Relaxed structures from a DFT study of interstitial Ti at the 90° Shockley partial in Si (Fd-3m)

They can include metastable forms and reference structures, such as a clean host or a free molecule. Learned potentials proposed many of the starting structures, and made any amorphous part.

The defect in the dipole's cell (Si576Ti, charge +1, net moment 1 μB), relaxed in r2SCAN:
577
Lattice="18.8433 -18.9121 -0.0004 21.0148 18.9121 -0.0003 0 0 15.3992" pbc="T T T"
Si 16.463 -12.987 0.044
Si 23.084 -12.996 0.045
Si 18.677 -12.202 0.038
Si 25.256 -12.164 0.04
Si 11.925 -9.855 0.026
Si 18.635 -9.844 -0.002
Si 7.474 -6.657 0.048
Si 9.704 -5.789 0.044
Si 30.707 5.789 0.024
Si 32.949 6.653 0.042
Si 26.252 9.058 0.004
Si 28.492 9.855 0.03
Si 15.151 12.2 0.016
Si 21.752 12.211 0.034
Si 17.334 13.007 0.031
Si 23.968 12.995 0.045
Si 21.014 -16.155 0.096
Si 16.58 -15.344 0.085
Si 9.694 -3.373 0.066
Si 5.068 -2.751 0.104
Si 31.731 -2.79 0.064
Si 35.391 2.755 0.112
Si 8.651 2.897 0.128
Si 30.738 3.356 0.052
Si 4.346 3.565 0.099
Si 17.237 15.36 0.081
Si 23.872 15.355 0.085
Si 19.418 16.16 0.085
Si 37.957 -0.395 0.165
Si 2.489 0.4 0.184
Si 35.696 0.4 0.223
Si 31.152 -0.497 0.349
Si 4.745 -0.395 0.256
Si 9.095 0.619 0.531
Si 11.362 0.63 1.426
Si 28.964 -0.63 1.525
Si 15.737 -0.394 1.697
Si 26.4 -3.606 1.831
Si 13.144 -3.473 1.825
Si 19.879 -3.545 1.841
Si 28.612 -2.922 1.827
Si 15.443 -2.74 1.824
Si 22.111 -2.742 1.84
Si 22.354 -0.39 1.798
Si 17.996 0.399 1.767
Si 24.595 0.407 1.772
Si 18.278 2.749 1.823
Si 24.958 2.745 1.837
Si 11.778 2.912 1.786
Si 13.992 3.599 1.806
Si 20.514 3.553 1.84
Si 14.053 5.938 1.846
Si 15.292 -9.838 1.927
Si 21.941 -9.849 1.921
Si 28.518 -9.801 1.873
Si 17.523 -9.056 1.918
Si 24.136 -9.046 1.914
Si 30.737 -6.803 1.879
Si 17.549 -6.693 1.879
Si 24.147 -6.705 1.878
Si 13.081 -5.855 1.879
Si 19.78 -5.904 1.876
Si 26.352 -5.941 1.86
Si 32.893 -5.938 1.938
Si 27.267 3.483 1.868
Si 20.625 5.912 1.872
Si 27.336 5.864 1.889
Si 16.255 6.716 1.864
Si 22.858 6.701 1.885
Si 9.687 6.796 1.864
Si 16.273 9.063 1.898
Si 22.895 9.064 1.919
Si 11.905 9.797 1.875
Si 25.127 9.845 1.933
Si 18.473 9.859 1.913
Si 17.709 -16.144 2.017
Si 19.904 -15.35 2.014
Si 13.093 -13.014 1.973
Si 19.789 -12.995 1.969
Si 15.321 -12.207 1.961
Si 21.986 -12.202 1.964
Si 10.814 -9.028 1.954
Si 10.825 -6.622 1.957
Si 6.317 -5.889 1.979
Si 32.821 -3.592 1.983
Si 6.246 -3.517 2.016
Si 34.972 -2.753 2.007
Si 8.466 -2.651 2.026
Si 31.963 2.659 2.015
Si 5.444 2.765 2.034
Si 34.184 3.53 2.004
Si 7.571 3.659 2.041
Si 7.509 5.989 1.971
Si 29.597 6.62 1.954
Si 29.611 9.029 1.951
Si 18.435 12.213 1.951
Si 25.105 12.216 1.965
Si 20.635 13.002 1.963
Si 20.533 15.358 2.004
Si 22.732 16.147 2.016
Si 1.416 -0.404 2.099
Si 34.575 -0.413 2.14
Si 39.022 0.408 2.088
Si 5.814 0.419 2.203
Si 32.268 0.314 2.252
Si 8.092 -0.313 2.388
Si 12.373 -0.303 3.422
Si 28.006 0.309 3.513
Si 25.719 -0.403 3.642
Si 14.666 0.408 3.599
Si 25.405 -2.747 3.748
Si 12.022 -2.646 3.741
Si 19.059 -0.397 3.707
Si 21.307 0.412 3.727
Si 14.997 2.752 3.724
Si 10.775 3.758 3.737
Si 18.636 -9.843 3.847
Si 25.223 -9.828 3.843
Si 20.85 -9.051 3.841
Si 27.419 -9.054 3.799
Si 14.167 -9.047 3.847
Si 14.193 -6.667 3.809
Si 20.875 -6.693 3.804
Si 27.416 -6.735 3.786
Si 29.635 -6.06 3.786
Si 16.446 -5.902 3.799
Si 23.088 -5.892 3.798
Si 29.641 -3.757 3.761
Si 16.541 -3.539 3.757
Si 23.185 -3.536 3.764
Si 18.799 -2.75 3.762
Si 28.399 2.647 3.772
Si 21.603 2.761 3.761
Si 17.217 3.548 3.751
Si 23.867 3.55 3.772
Si 17.319 5.907 3.787
Si 23.967 5.912 3.806
Si 10.78 6.063 3.777
Si 12.999 6.739 3.778
Si 19.535 6.702 3.801
Si 26.222 6.672 3.822
Si 13.001 9.058 3.801
Si 19.567 9.061 3.835
Si 21.783 9.849 3.848
Si 15.189 9.857 3.825
Si 21.018 -16.154 3.945
Si 16.561 -15.348 3.926
Si 16.459 -12.989 3.89
Si 23.086 -12.994 3.894
Si 18.674 -12.202 3.886
Si 25.257 -12.161 3.889
Si 11.929 -9.848 3.878
Si 7.474 -6.659 3.897
Si 9.704 -5.79 3.894
Si 9.694 -3.373 3.916
Si 31.764 -2.874 3.948
Si 35.363 2.758 3.935
Si 30.73 3.384 3.905
Si 4.348 3.567 3.948
Si 30.72 5.797 3.89
Si 32.95 6.666 3.893
Si 26.255 9.053 3.853
Si 28.494 9.853 3.878
Si 15.153 12.197 3.86
Si 21.752 12.209 3.883
Si 17.334 13.008 3.879
Si 23.968 12.993 3.896
Si 17.234 15.359 3.924
Si 23.872 15.353 3.934
Si 19.414 16.162 3.932
Si 5.068 -2.753 3.952
Si 37.932 -0.394 4.005
Si 2.497 0.402 4.024
Si 35.662 0.398 4.045
Si 8.65 2.896 3.978
Si 4.749 -0.396 4.1
Si 31.31 -0.596 4.304
Si 9.092 0.618 4.381
Si 29.075 -0.622 5.333
Si 11.359 0.63 5.276
Si 15.737 -0.393 5.552
Si 22.407 -0.387 5.635
Si 17.997 0.401 5.625
Si 24.671 0.402 5.596
Si 11.776 2.911 5.636
Si 28.519 -9.797 5.722
Si 30.733 -6.784 5.721
Si 17.555 -6.69 5.728
Si 24.159 -6.695 5.726
Si 13.081 -5.852 5.729
Si 19.787 -5.899 5.724
Si 26.364 -5.926 5.706
Si 26.427 -3.588 5.674
Si 13.143 -3.472 5.676
Si 19.891 -3.54 5.688
Si 28.643 -2.903 5.66
Si 15.442 -2.739 5.675
Si 22.126 -2.736 5.686
Si 24.973 2.747 5.689
Si 18.284 2.75 5.674
Si 27.273 3.481 5.701
Si 13.99 3.598 5.657
Si 20.523 3.552 5.692
Si 14.053 5.937 5.698
Si 20.628 5.911 5.724
Si 27.341 5.86 5.742
Si 16.253 6.719 5.715
Si 22.863 6.698 5.737
Si 9.687 6.799 5.714
Si 16.272 9.067 5.75
Si 11.901 9.811 5.722
Si 13.099 -13.011 5.82
Si 19.792 -12.992 5.815
Si 15.325 -12.205 5.809
Si 21.988 -12.198 5.812
Si 15.296 -9.835 5.776
Si 21.946 -9.844 5.77
Si 17.526 -9.052 5.767
Si 10.814 -9.023 5.804
Si 24.142 -9.039 5.763
Si 10.825 -6.62 5.808
Si 32.91 -5.97 5.801
Si 6.317 -5.892 5.828
Si 34.191 3.531 5.847
Si 7.509 5.991 5.82
Si 29.597 6.632 5.804
Si 29.61 9.035 5.805
Si 22.896 9.061 5.77
Si 25.131 9.838 5.785
Si 18.473 9.858 5.762
Si 18.436 12.211 5.798
Si 25.106 12.211 5.816
Si 20.635 13.003 5.81
Si 20.533 15.358 5.849
Si 17.706 -16.141 5.855
Si 19.902 -15.347 5.858
Si 32.854 -3.64 5.858
Si 6.245 -3.518 5.865
Si 34.987 -2.756 5.861
Si 8.465 -2.652 5.876
Si 1.425 -0.401 5.933
Si 39.038 0.413 5.909
Si 31.973 2.662 5.852
Si 5.445 2.766 5.883
Si 7.572 3.66 5.89
Si 22.732 16.149 5.862
Si 34.628 -0.409 6.007
Si 5.81 0.419 6.052
Si 8.089 -0.313 6.239
Si 32.344 0.321 6.161
Si 12.368 -0.304 7.272
Si 28.082 0.298 7.354
Si 14.659 0.408 7.447
Si 25.775 -0.4 7.488
Si 27.421 -9.047 7.649
Si 27.422 -6.726 7.634
Si 29.64 -6.045 7.636
Si 16.449 -5.899 7.648
Si 23.096 -5.885 7.646
Si 29.652 -3.739 7.607
Si 16.546 -3.536 7.605
Si 23.198 -3.529 7.611
Si 18.807 -2.747 7.609
Si 25.421 -2.739 7.591
Si 12.02 -2.646 7.592
Si 19.084 -0.397 7.553
Si 21.347 0.407 7.569
Si 28.423 2.644 7.606
Si 14.995 2.751 7.573
Si 21.613 2.758 7.615
Si 17.214 3.55 7.598
Si 23.88 3.542 7.624
Si 10.775 3.759 7.587
Si 17.318 5.908 7.636
Si 10.78 6.064 7.627
Si 12.998 6.744 7.626
Si 19.534 6.705 7.649
Si 13 9.065 7.647
Si 16.468 -12.982 7.737
Si 23.087 -12.992 7.743
Si 18.681 -12.196 7.734
Si 25.258 -12.158 7.738
Si 11.933 -9.843 7.726
Si 18.641 -9.837 7.696
Si 25.225 -9.824 7.692
Si 14.171 -9.044 7.696
Si 20.855 -9.046 7.69
Si 7.473 -6.658 7.749
Si 14.196 -6.664 7.657
Si 20.882 -6.688 7.653
Si 9.703 -5.789 7.745
Si 30.747 3.393 7.743
Si 30.728 5.803 7.734
Si 23.972 5.905 7.659
Si 26.23 6.66 7.676
Si 32.957 6.672 7.739
Si 26.258 9.046 7.708
Si 19.566 9.062 7.684
Si 15.192 9.852 7.685
Si 21.782 9.852 7.696
Si 28.494 9.854 7.73
Si 15.159 12.189 7.729
Si 21.751 12.212 7.731
Si 17.341 13.001 7.729
Si 23.967 12.995 7.743
Si 21.017 -16.153 7.79
Si 16.575 -15.339 7.773
Si 9.693 -3.373 7.766
Si 31.783 -2.876 7.797
Si 5.067 -2.751 7.801
Si 37.993 -0.39 7.839
Si 35.383 2.767 7.775
Si 8.649 2.897 7.828
Si 4.348 3.568 7.796
Si 17.245 15.35 7.774
Si 23.871 15.356 7.782
Si 19.423 16.16 7.781
Si 2.486 0.401 7.873
Si 35.761 0.419 7.866
Si 4.742 -0.395 7.951
Si 31.376 -0.593 8.174
Si 9.091 0.618 8.231
Si 11.357 0.63 9.127
Si 29.138 -0.609 9.22
Si 15.736 -0.394 9.394
Si 26.43 -3.579 9.523
Si 13.143 -3.472 9.524
Si 19.895 -3.538 9.536
Si 28.644 -2.886 9.508
Si 15.442 -2.74 9.522
Si 22.133 -2.736 9.533
Si 22.436 -0.39 9.489
Si 17.995 0.401 9.46
Si 24.72 0.388 9.452
Si 24.987 2.735 9.547
Si 18.279 2.751 9.519
Si 11.776 2.911 9.486
Si 27.298 3.454 9.542
Si 13.99 3.6 9.505
Si 20.515 3.554 9.534
Si 14.052 5.938 9.546
Si 15.3 -9.828 9.624
Si 21.948 -9.842 9.619
Si 28.52 -9.796 9.57
Si 17.531 -9.048 9.616
Si 24.144 -9.036 9.612
Si 30.736 -6.781 9.568
Si 17.557 -6.687 9.577
Si 24.162 -6.691 9.575
Si 13.082 -5.853 9.578
Si 19.789 -5.897 9.572
Si 26.367 -5.919 9.555
Si 27.352 5.844 9.602
Si 20.625 5.913 9.57
Si 16.254 6.715 9.567
Si 22.859 6.701 9.581
Si 9.687 6.8 9.563
Si 16.275 9.061 9.604
Si 22.894 9.064 9.617
Si 11.902 9.814 9.57
Si 25.127 9.845 9.63
Si 18.474 9.857 9.614
Si 17.717 -16.14 9.701
Si 19.91 -15.346 9.707
Si 13.111 -12.998 9.665
Si 19.794 -12.991 9.665
Si 15.335 -12.196 9.657
Si 21.99 -12.196 9.662
Si 10.816 -9.025 9.654
Si 10.825 -6.62 9.658
Si 32.908 -5.951 9.662
Si 6.316 -5.888 9.678
Si 32.839 -3.612 9.732
Si 6.244 -3.516 9.715
Si 34.992 -2.763 9.703
Si 8.464 -2.65 9.726
Si 32.007 2.671 9.673
Si 5.442 2.767 9.733
Si 34.212 3.55 9.687
Si 7.57 3.66 9.74
Si 7.509 5.992 9.669
Si 29.604 6.627 9.651
Si 29.612 9.033 9.656
Si 18.439 12.21 9.651
Si 25.104 12.216 9.664
Si 20.637 13.003 9.662
Si 20.537 15.358 9.701
Si 22.735 16.15 9.715
Si 1.425 -0.401 9.796
Si 34.738 -0.405 9.797
Si 39.037 0.412 9.776
Si 5.807 0.419 9.902
Si 32.52 0.364 9.931
Si 8.086 -0.313 10.089
Si 12.371 -0.304 11.121
Si 28.156 0.264 11.268
Si 14.663 0.408 11.295
Si 29.652 -3.734 11.444
Si 25.421 -2.743 11.446
Si 12.021 -2.646 11.441
Si 19.069 -0.397 11.39
Si 25.794 -0.399 11.382
Si 21.322 0.409 11.395
Si 14.995 2.751 11.422
Si 17.216 3.546 11.448
Si 10.774 3.76 11.436
Si 18.64 -9.838 11.545
Si 25.225 -9.825 11.541
Si 14.171 -9.046 11.545
Si 20.854 -9.047 11.539
Si 27.422 -9.046 11.497
Si 14.194 -6.666 11.507
Si 20.879 -6.688 11.501
Si 27.42 -6.725 11.483
Si 29.642 -6.044 11.484
Si 16.448 -5.901 11.496
Si 23.093 -5.889 11.496
Si 16.544 -3.538 11.453
Si 23.195 -3.53 11.462
Si 18.804 -2.749 11.454
Si 28.411 2.646 11.508
Si 21.599 2.76 11.454
Si 23.861 3.549 11.458
Si 17.319 5.904 11.487
Si 23.965 5.911 11.501
Si 10.78 6.065 11.476
Si 12.998 6.744 11.475
Si 19.535 6.703 11.499
Si 26.22 6.672 11.514
Si 13 9.064 11.495
Si 19.567 9.062 11.535
Si 15.192 9.852 11.534
Si 21.783 9.852 11.546
Si 21.015 -16.153 11.644
Si 16.591 -15.34 11.62
Si 16.469 -12.982 11.587
Si 23.086 -12.993 11.593
Si 18.682 -12.197 11.585
Si 25.259 -12.159 11.587
Si 11.932 -9.847 11.578
Si 7.473 -6.656 11.598
Si 9.703 -5.789 11.594
Si 9.693 -3.372 11.616
Si 31.739 -2.768 11.641
Si 35.403 2.761 11.604
Si 30.778 3.382 11.586
Si 4.347 3.567 11.648
Si 30.725 5.803 11.591
Si 32.961 6.665 11.587
Si 26.253 9.055 11.551
Si 28.492 9.856 11.577
Si 15.158 12.19 11.578
Si 21.752 12.211 11.583
Si 17.339 13.003 11.581
Si 23.968 12.996 11.594
Si 17.246 15.355 11.62
Si 23.872 15.356 11.634
Si 19.425 16.159 11.635
Si 5.067 -2.75 11.653
Si 37.983 -0.394 11.714
Si 2.489 0.402 11.731
Si 35.739 0.411 11.731
Si 8.649 2.897 11.677
Si 4.744 -0.394 11.804
Si 31.378 -0.432 11.815
Si 9.091 0.618 12.08
Si 11.359 0.63 12.975
Si 15.738 -0.394 13.244
Si 28.808 -0.841 13.273
Si 22.375 -0.388 13.321
Si 17.998 0.399 13.31
Si 24.627 0.405 13.272
Si 11.776 2.911 13.335
Si 28.519 -9.795 13.419
Si 30.733 -6.782 13.418
Si 17.553 -6.69 13.427
Si 24.131 -6.724 13.427
Si 26.332 -5.976 13.41
Si 13.081 -5.854 13.428
Si 19.785 -5.901 13.422
Si 26.348 -3.652 13.385
Si 13.144 -3.473 13.374
Si 19.886 -3.542 13.384
Si 28.579 -3.103 13.398
Si 15.443 -2.74 13.372
Si 22.12 -2.739 13.38
Si 18.28 2.748 13.37
Si 24.937 2.745 13.385
Si 27.233 3.493 13.396
Si 13.99 3.599 13.355
Si 20.517 3.553 13.385
Si 14.052 5.937 13.395
Si 20.626 5.912 13.42
Si 27.329 5.873 13.441
Si 16.255 6.714 13.416
Si 22.859 6.701 13.431
Si 9.687 6.801 13.413
Si 11.903 9.813 13.418
Si 13.11 -12.998 13.52
Si 19.788 -12.998 13.517
Si 15.338 -12.2 13.51
Si 21.984 -12.207 13.512
Si 21.936 -9.857 13.47
Si 15.298 -9.832 13.475
Si 17.529 -9.052 13.466
Si 24.129 -9.06 13.463
Si 10.813 -9.027 13.503
Si 10.824 -6.621 13.507
Si 6.317 -5.889 13.528
Si 32.897 -5.934 13.496
Si 32.817 -3.587 13.541
Ti 30.07 1.149 13.453
Si 32.08 2.771 13.55
Si 34.306 3.548 13.545
Si 7.509 5.992 13.519
Si 29.589 6.63 13.498
Si 29.608 9.036 13.503
Si 16.274 9.06 13.453
Si 22.895 9.064 13.467
Si 25.127 9.844 13.48
Si 18.473 9.858 13.464
Si 18.437 12.213 13.503
Si 25.105 12.216 13.514
Si 20.637 13.002 13.513
Si 17.707 -16.144 13.562
Si 19.902 -15.351 13.562
Si 6.245 -3.516 13.566
Si 34.982 -2.773 13.553
Si 8.465 -2.65 13.577
Si 1.423 -0.402 13.65
Si 39.033 0.41 13.64
Si 5.443 2.767 13.584
Si 7.571 3.66 13.59
Si 20.536 15.357 13.555
Si 22.734 16.149 13.566
Si 34.701 -0.419 13.684
Si 32.46 0.332 13.754
Si 5.809 0.42 13.754
Si 8.089 -0.312 13.94
Si 12.373 -0.304 14.97
Si 27.825 0.28 15.147
Si 14.665 0.407 15.145
Si 19.065 -0.398 15.246
Si 25.584 -0.411 15.217
Si 27.412 -6.741 15.34
Si 29.64 -6.086 15.349
Si 16.446 -5.904 15.347
Si 23.079 -5.901 15.348
Si 16.542 -3.54 15.304
Si 23.164 -3.546 15.316
Si 18.802 -2.751 15.307
Si 25.379 -2.766 15.305
Si 12.022 -2.646 15.291
Si 21.316 0.41 15.258
Si 28.334 2.63 15.305
Si 14.996 2.751 15.272
Si 21.596 2.76 15.311
Si 17.217 3.545 15.298
Si 23.856 3.551 15.32
Si 10.776 3.76 15.286
Si 17.319 5.903 15.336
Si 10.78 6.065 15.325
Si 12.999 6.743 15.324
Si 19.535 6.703 15.349
Si 13 9.063 15.344
Si 25.221 -9.832 15.393
Si 14.166 -9.052 15.396
Si 20.848 -9.055 15.391
Si 27.418 -9.059 15.35
Si 14.191 -6.669 15.357
Si 20.867 -6.697 15.354
Si 29.651 -3.788 15.35
Si 23.963 5.913 15.354
Si 26.217 6.677 15.371
Si 19.567 9.061 15.385
Si 15.189 9.859 15.378
Si 21.783 9.851 15.397
